DFT results

r²SCAN+rVV10 predicts that Cs₃Pb₂NpSe₆ [C2/m] has a net moment of 0.0 μB per atom.
r²SCAN gives Pd₇Bi₂Te₂ [C2/m] a volume of 20 Å³ per atom.
r²SCAN predicts that Sc₁₀Ge₃Si₃ [P6̄2m] has a states at the Fermi level per eV per atom of its element (Sc 3d) of 0.79, a states at the Fermi level per eV per atom of its element (Ge 4s) of 0.005, a states at the Fermi level per eV per atom of its element (Ge 4p) of 0.067 and a states at the Fermi level per eV per atom of its element (Si 3p) of 0.071.
r²SCAN predicts that MgRhPd6 [P4/mmm] has an energy of formation of -0.2 eV per atom.
r²SCAN gives NbMn₄P₂ [P4₂/mnm] a resistivity times mean free path along worst axis of 27.9 ×10⁻¹⁶ Ω m².
r²SCAN + spin-orbit coupling gives Li₂B₂Se₅ [C2/c] a valence spin splitting of 0.00 meV, a valence spin splitting coefficient α of 0.00 eV Å, a conduction spin splitting of 0.00 meV and a conduction spin splitting coefficient α of 0.00 eV Å.
r²SCAN predicts that Pd₂PtAl₂ [Cmc2₁] has an interband ε2 (3 eV) of 10 and an interband ε2 (5 eV) of 6.0.
r²SCAN+rVV10 predicts that Na₃TiV₂Te₆ [C2/m] has a magnetisation of 0.19 T and a spin polarisation at Fermi level of 89 %.
r²SCAN gives BaPd₂SnAs [P4/nmm] a resistivity times mean free path along worst axis of 23.0 ×10⁻¹⁶ Ω m².
r²SCAN predicts that HfAt2O7 [Cmcm] has an electron mass (along c) of 0.89 m_e, an electron mass (along b) of 1.8 m_e and an electron mass (along a) of 2.0 m_e.
r²SCAN gives LiTl₃Ce₂S₆ [C2/m] a r2SCAN gap without the coupling of 0.87 eV.
r²SCAN predicts that ZrTiMn2 [P4/mmm] has a net moment of 1.0 μB per atom.
r²SCAN gives Hf₃Ni₄Si₂ [P6̄2m] a nearest neighbours (Ni–Si) of 2.41 Å, a nearest neighbours (Ni–Ni) of 2.44 Å and a nearest neighbours (Hf–Ni) of 2.47 Å.
r²SCAN predicts that CoNiGa₃ [P2/m] has a field gradient Vzz (Co) of -1.42 ×10²¹ V/m², a field gradient's asymmetry (Co) of 0.86, a quadrupole coupling size (Co) of 14.4 MHz, a highest NQR line (Co) of 2.85 MHz, a field gradient Vzz (Ni) of -2.14 ×10²¹ V/m² and a field gradient's asymmetry (Ni) of 0.37.
r²SCAN+rVV10 shifted to the HSE06 gap gives C₁₀H₆N₈ [P2₁/c] a refractive index at long wavelengths of 1.87, an electronic permittivity of 3.51, a refractive index at 589 nm of 1.95, a birefringence at long wavelengths of 0.542, a birefringence at 589 nm of 0.606 and an onset of direct absorption at 1 per μm of 2.78 eV.
r²SCAN+rVV10 shifted to the HSE06 gap predicts that La₂SeS₂ [Cmc2₁] has a refractive index at 589 nm (along a) of 2.88, a refractive index at 589 nm (along b) of 3.12 and a refractive index at 589 nm (along c) of 2.97.